DFT results

1. Cu2Al3 [P-3m1], stoichiometric crystal: PBEsol + transition-state theory with r2SCAN vibrations (remark: the same calculation in r2SCAN missed its lab check on diffusion in compounds; a lower path may exist) Arrhenius activation energy at 300 °C of the net-transport (not tracer) diffusivity of whole formula units (along c) 1.38 eV, log10 of the net-transport (not tracer) diffusivity of whole formula units in cm²/s at 100 °C (along c) -20.0, log10 of the net-transport (not tracer) diffusivity of whole formula units in cm²/s at 300 °C (along c) -13.4, log10 of the net-transport (not tracer) diffusivity of whole formula units in cm²/s at 400 °C (along c) -11.6
2. hafnium disilicide [Cmcm], 0.2 atomic percent excess hafnium: r2SCAN + transition-state theory with r2SCAN vibrations (remark: this method missed its lab check on diffusion in compounds; a lower path may exist) Arrhenius activation energy at 300 °C of the net-transport (not tracer) diffusivity of whole formula units (along a) 2.88 eV, log10 of the net-transport (not tracer) diffusivity of whole formula units in cm²/s at 100 °C (along a) -45.2, log10 of the net-transport (not tracer) diffusivity of whole formula units in cm²/s at 300 °C (along a) -31.6, log10 of the net-transport (not tracer) diffusivity of whole formula units in cm²/s at 400 °C (along a) -27.8, prefactor of the net-transport (not tracer) diffusivity of whole formula units (along a) 6e-07 cm²/s, activation volume of the net-transport (not tracer) diffusivity of whole formula units (along a) -1.25 atomic volumes
3. Ni5Al3 [Cmmm], off-stoichiometric with 0.2 at% extra Al, axes chosen so that a < b: RPBE + transition-state theory with r2SCAN vibrations (remark: the same calculation in r2SCAN missed its lab check on diffusion in compounds; a lower path may exist) Arrhenius activation energy at 300 °C of the net-transport (not tracer) diffusivity of whole formula units (along b) 2.71 eV, log10 of the net-transport (not tracer) diffusivity of whole formula units in cm²/s at 100 °C (along b) -39.3, log10 of the net-transport (not tracer) diffusivity of whole formula units in cm²/s at 300 °C (along b) -26.5, log10 of the net-transport (not tracer) diffusivity of whole formula units in cm²/s at 400 °C (along b) -22.9
4. Ti5Si3 [P63/mcm], 0.2 at.% excess Ti: RPBE + transition-state theory with r2SCAN vibrations (remark: the same calculation in r2SCAN missed its lab check on diffusion in compounds; a lower path may exist) Arrhenius activation energy at 300 °C of the net-transport (not tracer) diffusivity of whole formula units (in the basal plane) 4.59 eV, log10 of the net-transport (not tracer) diffusivity of whole formula units in cm²/s at 100 °C (in the basal plane) -61.6, log10 of the net-transport (not tracer) diffusivity of whole formula units in cm²/s at 300 °C (in the basal plane) -39.9, log10 of the net-transport (not tracer) diffusivity of whole formula units in cm²/s at 400 °C (in the basal plane) -33.9
5. trimolybdenum silicide [Pm-3n], 0.2 atomic percent excess molybdenum: r2SCAN + transition-state theory with r2SCAN vibrations (remark: this method missed its lab check on diffusion in compounds; a lower path may exist) Arrhenius activation energy at 300 °C of the net-transport (not tracer) diffusivity of whole formula units 5.61 eV, log10 of the net-transport (not tracer) diffusivity of whole formula units in cm²/s at 100 °C -78.1, log10 of the net-transport (not tracer) diffusivity of whole formula units in cm²/s at 300 °C -51.7, log10 of the net-transport (not tracer) diffusivity of whole formula units in cm²/s at 400 °C -44.3, prefactor of the net-transport (not tracer) diffusivity of whole formula units 0.004 cm²/s, activation volume of the net-transport (not tracer) diffusivity of whole formula units 0.76 atomic volumes
6. Al2Ti [Cmmm], ideal stoichiometry, b axis longer than a axis: PBEsol + transition-state theory with r2SCAN vibrations (remark: the same calculation in r2SCAN missed its lab check on diffusion in compounds; a lower path may exist) Arrhenius activation energy at 300 °C of the net-transport (not tracer) diffusivity of whole formula units (along b) 3.75 eV, log10 of the net-transport (not tracer) diffusivity of whole formula units in cm²/s at 100 °C (along b) -50.6, log10 of the net-transport (not tracer) diffusivity of whole formula units in cm²/s at 300 °C (along b) -32.9, log10 of the net-transport (not tracer) diffusivity of whole formula units in cm²/s at 400 °C (along b) -28.0
7. PdAl [P213], 0.2 at.% excess Al: RPBE + transition-state theory with r2SCAN vibrations (remark: the same calculation in r2SCAN missed its lab check on diffusion in compounds) Arrhenius activation energy at 300 °C of the net-transport (not tracer) diffusivity of whole formula units 2.78 eV, log10 of the net-transport (not tracer) diffusivity of whole formula units in cm²/s at 100 °C -38.1, log10 of the net-transport (not tracer) diffusivity of whole formula units in cm²/s at 300 °C -25.3, log10 of the net-transport (not tracer) diffusivity of whole formula units in cm²/s at 400 °C -21.6
8. Rh2Si [Pnma], stoichiometric crystal: RPBE + transition-state theory with r2SCAN vibrations (remark: the same calculation in r2SCAN missed its lab check on diffusion in compounds; a lower path may exist) Arrhenius activation energy at 300 °C of the net-transport (not tracer) diffusivity of whole formula units (along c) 3.76 eV, log10 of the net-transport (not tracer) diffusivity of whole formula units in cm²/s at 100 °C (along c) -50.6, log10 of the net-transport (not tracer) diffusivity of whole formula units in cm²/s at 300 °C (along c) -32.9, log10 of the net-transport (not tracer) diffusivity of whole formula units in cm²/s at 400 °C (along c) -28.0
9. Al4Ca [I4/mmm], stoichiometric composition: r2SCAN + transition-state theory with r2SCAN vibrations (remark: this method missed its lab check on diffusion in compounds; a lower path may exist) Arrhenius activation energy at 300 °C of the net-transport (not tracer) diffusivity of whole formula units (along c) 4.49 eV, log10 of the net-transport (not tracer) diffusivity of whole formula units in cm²/s at 100 °C (along c) -58.2, log10 of the net-transport (not tracer) diffusivity of whole formula units in cm²/s at 300 °C (along c) -37.2, log10 of the net-transport (not tracer) diffusivity of whole formula units in cm²/s at 400 °C (along c) -31.3, prefactor of the net-transport (not tracer) diffusivity of whole formula units (along c) 200 cm²/s, activation volume of the net-transport (not tracer) diffusivity of whole formula units (along c) 1.97 atomic volumes
10. Al8Mo3 [C2/m], at stoichiometry, unit cell with monoclinic angle β = 101°: r2SCAN + transition-state theory with r2SCAN vibrations (remark: this method missed its lab check on diffusion in compounds; a lower path may exist) Arrhenius activation energy at 300 °C of the net-transport (not tracer) diffusivity of whole formula units (along c) 5.28 eV, log10 of the net-transport (not tracer) diffusivity of whole formula units in cm²/s at 100 °C (along c) -71.3, log10 of the net-transport (not tracer) diffusivity of whole formula units in cm²/s at 300 °C (along c) -46.4, log10 of the net-transport (not tracer) diffusivity of whole formula units in cm²/s at 400 °C (along c) -39.5, prefactor of the net-transport (not tracer) diffusivity of whole formula units (along c) 1 cm²/s, activation volume of the net-transport (not tracer) diffusivity of whole formula units (along c) 1.48 atomic volumes
11. palladium monosilicide [Pnma], 0.2 atomic percent excess silicon: PBEsol + transition-state theory with r2SCAN vibrations (remark: the same calculation in r2SCAN missed its lab check on diffusion in compounds; a lower path may exist) Arrhenius activation energy at 300 °C of the net-transport (not tracer) diffusivity of whole formula units (along a) 2.70 eV, log10 of the net-transport (not tracer) diffusivity of whole formula units in cm²/s at 100 °C (along a) -36.6, log10 of the net-transport (not tracer) diffusivity of whole formula units in cm²/s at 300 °C (along a) -24.0, log10 of the net-transport (not tracer) diffusivity of whole formula units in cm²/s at 400 °C (along a) -20.6
12. lanthanum disilicide [I4_1/amd], 0.2 atomic percent excess silicon: r2SCAN + transition-state theory with r2SCAN vibrations (remark: this method missed its lab check on diffusion in compounds; leaves out a mechanism that could be faster; a lower path may exist) Arrhenius activation energy at 300 °C of the net-transport (not tracer) diffusivity of whole formula units (in the basal plane) 2.97 eV, log10 of the net-transport (not tracer) diffusivity of whole formula units in cm²/s at 100 °C (in the basal plane) -41.9, log10 of the net-transport (not tracer) diffusivity of whole formula units in cm²/s at 300 °C (in the basal plane) -27.9, log10 of the net-transport (not tracer) diffusivity of whole formula units in cm²/s at 400 °C (in the basal plane) -24.0, prefactor of the net-transport (not tracer) diffusivity of whole formula units (in the basal plane) 0.02 cm²/s, activation volume of the net-transport (not tracer) diffusivity of whole formula units (in the basal plane) 1.51 atomic volumes
13. CuAl [C2/m], at stoichiometry, unit cell with monoclinic angle β = 125°: RPBE + transition-state theory with r2SCAN vibrations (remark: the same calculation in r2SCAN missed its lab check on diffusion in compounds; leaves out a mechanism that could be faster; a lower path may exist) Arrhenius activation energy at 300 °C of the net-transport (not tracer) diffusivity of whole formula units (along a) 1.62 eV, log10 of the net-transport (not tracer) diffusivity of whole formula units in cm²/s at 100 °C (along a) -22.5, log10 of the net-transport (not tracer) diffusivity of whole formula units in cm²/s at 300 °C (along a) -14.8, log10 of the net-transport (not tracer) diffusivity of whole formula units in cm²/s at 400 °C (along a) -12.7
14. Ru2Si [Pnma], stoichiometric composition: PBEsol + transition-state theory with r2SCAN vibrations (remark: the same calculation in r2SCAN missed its lab check on diffusion in compounds; a lower path may exist) Arrhenius activation energy at 300 °C of the net-transport (not tracer) diffusivity of whole formula units (along c) 3.99 eV, log10 of the net-transport (not tracer) diffusivity of whole formula units in cm²/s at 100 °C (along c) -53.4, log10 of the net-transport (not tracer) diffusivity of whole formula units in cm²/s at 300 °C (along c) -34.5, log10 of the net-transport (not tracer) diffusivity of whole formula units in cm²/s at 400 °C (along c) -29.3
15. Al3Y [P6_3/mmc], 0.2 atomic percent excess yttrium: RPBE + transition-state theory with r2SCAN vibrations (remark: the same calculation in r2SCAN missed its lab check on diffusion in compounds; a lower path may exist) Arrhenius activation energy at 300 °C of the net-transport (not tracer) diffusivity of whole formula units (in the basal plane) 2.62 eV, log10 of the net-transport (not tracer) diffusivity of whole formula units in cm²/s at 100 °C (in the basal plane) -36.6, log10 of the net-transport (not tracer) diffusivity of whole formula units in cm²/s at 300 °C (in the basal plane) -24.2, log10 of the net-transport (not tracer) diffusivity of whole formula units in cm²/s at 400 °C (in the basal plane) -20.8
16. rhodium monosilicide [Pnma], 0.2 atomic percent excess silicon: RPBE + transition-state theory with r2SCAN vibrations (remark: the same calculation in r2SCAN missed its lab check on diffusion in compounds; a lower path may exist) Arrhenius activation energy at 300 °C of the net-transport (not tracer) diffusivity of whole formula units (along c) 2.72 eV, log10 of the net-transport (not tracer) diffusivity of whole formula units in cm²/s at 100 °C (along c) -41.4, log10 of the net-transport (not tracer) diffusivity of whole formula units in cm²/s at 300 °C (along c) -28.6, log10 of the net-transport (not tracer) diffusivity of whole formula units in cm²/s at 400 °C (along c) -25.1